DFT-LDA gives In3BAs4 [Pm, monoclinic] (+4.5% uniaxial deformation along [010]) an E(ε) − E(0) of 10.74 meV atom⁻¹ and a uniaxial tensile stress (negative in compression) of 3.139 GPa.
EAM (force field) gives intermetallic NiWMo2 [Cmm2, orthorhombic] (+1.6% axial strain along [100] at fixed cross-section) (remark: doubtful: it relaxed to a cell whose proportions differ from the given one's by over 8%) an E(ε) − E(0) of 4.742 meV atom⁻¹ and a uniaxial tensile stress (negative in compression) of 6.279 GPa.
PET-OMat-S (machine-learned potential) gives ordered RbAuI2.5Cl0.5 [Cm, monoclinic] (-2% isotropic strain within the (100) plane) an E(ε) − E(0) of 2.537 meV atom⁻¹ and an average in-plane stress (σxx + σyy)/2 (tensile > 0) of -0.522 GPa.
DFT (PBEsol) predicts that NaMgAs (sodium magnesium arsenide) [P4/nmm, tetragonal] (-0.75% isotropic strain within the (001) plane) has an E(ε) − E(0) of 0.604 meV atom⁻¹ and an average in-plane stress (σxx + σyy)/2 (tensile > 0) of -0.565 GPa.
GFN1-xTB (tight binding) predicts that ordered Ga0.875Al0.125P0.375As0.625 [Cm, monoclinic] (+1.6% isotropic strain within the (001) plane) has an E(ε) − E(0) of 3.788 meV atom⁻¹ and an average in-plane stress (σxx + σyy)/2 (tensile > 0) of 1.626 GPa.
DFT (PBEsol) predicts that Na2Sr2CS [P-6, hexagonal] (-1.5% uniaxial deformation along [0001]) has an E(ε) − E(0) of 1.026 meV atom⁻¹ and a uniaxial tensile stress (negative in compression) of -1.000 GPa.
r2SCAN meta-GGA predicts that KNaAl2Te4 [I422] (-1.5% uniaxial strain along [001]) has an E(ε) − E(0) of 1.494 meV atom⁻¹ and a uniaxial tensile stress (negative in compression) of -1.024 GPa.
DFT (PBE) gives Li2BiNbO6 (lithium bismuth niobium oxide) [R3, rhombohedral] (-2% isotropic strain within the (10-10) plane) an E(ε) − E(0) of 7.215 meV atom⁻¹ and an average in-plane stress (σxx + σyy)/2 (tensile > 0) of -4.797 GPa.
CHGNet 0.3.0 (machine-learned potential) predicts that pyrite-type SnO2 (+2% isotropic strain within the (111) plane) has an E(ε) − E(0) of 7.470 meV atom⁻¹ and an average in-plane stress (σxx + σyy)/2 (tensile > 0) of 5.059 GPa.
SevenNet-0+D3(BJ) (machine-learned potential) gives ordered Na0.5Li0.5MnO2 [P2, monoclinic] (-3% axial strain along [001] at fixed cross-section) an E(ε) − E(0) of 4.960 meV atom⁻¹ and a uniaxial tensile stress (negative in compression) of -5.342 GPa.
MACE-MPA-0 (machine-learned potential) gives intermetallic CoCu3Al3 [R3m, rhombohedral] (-1.2% isotropic strain within the (0001) plane) an E(ε) − E(0) of 2.572 meV atom⁻¹ and an average in-plane stress (σxx + σyy)/2 (tensile > 0) of -2.736 GPa.
PET-MAD-S 1.6+D3(BJ) (machine-learned potential) predicts that In4Se3S [Cm] (+3% biaxial strain in the (100) plane) has an E(ε) − E(0) of 13.54 meV atom⁻¹ and an average in-plane stress (σxx + σyy)/2 (tensile > 0) of 2.330 GPa.